Simulation summary

Y2NiPd3Al4 (P-4m2)
functional: DFT (r2SCAN)
electrons per atom (filled shells, Al 3p): 2.3
band centre from the Fermi level (filled shells, Al 3p): -2.89 eV

Sn2NiTe2F2 (P-4m2, #115)
functional: DFT (r2SCAN)
absorption of a small sphere in water (400 to 700 nm): 13 μm²/μm³
absorption of a small sphere in water (700 to 1350 nm): 10 μm²/μm³

GaAu2Mg3 (P4/mmm, #123)
functional: DFT (r2SCAN)
calculated band gap: 0.00 eV

NbBi6O12 (R-3, #148)
functional: DFT (r2SCAN)
states at the Fermi level per eV per atom of its element (Bi 6s): 0.28
states at the Fermi level per eV per atom of its element (Bi 6p): 0.11
states at the Fermi level per eV per atom of its element (Nb 4d): 0.074
states at the Fermi level per eV per atom of its element (O 2p): 0.58